Q: What does MACE-MPA-0+D3(BJ) (machine-learned potential) give for CuAu-ordered AgInSe2 (P-4m2)?
A: The lowest zone-center optical phonon frequency (negative if imaginary) is 22.92 cm^-1.

Task: estimate the PET-OMat-S (machine-learned potential) result for Hf6ReGa2 (P-62m).
Answer: lowest zone-center optical phonon frequency (negative if imaginary) 54.22 cm^-1

Q: What does DFT (PBE) give for tetragonal PtFe3 (P4/mmm) (in the MnFe3 lattice)?
A: The near-Fermi-level density of states (DOS, window half-width ≈ 0.2 eV) is 1.306 states/eV per atom, the ⟨vF⟩ is 2.431 10⁵ m/s, the spin polarization P close to the Fermi level is -14.44 % and the highest spin moment of any atom is 2.202 μ_B.
Experiment gives unstrained PtFe3 (ordered fcc, Pm-3m) an ordered moment of 2.7 μB (for Fe).

Q: What does DFT (PBEsol) give for monoclinic NaO3Cl (P2_1/m)?
A: The B0 is 25 GPa.
When NaO3Cl (P213) is measured, the bulk modulus is 26 GPa (single crystal, 298 K, from single-crystal elastic constants).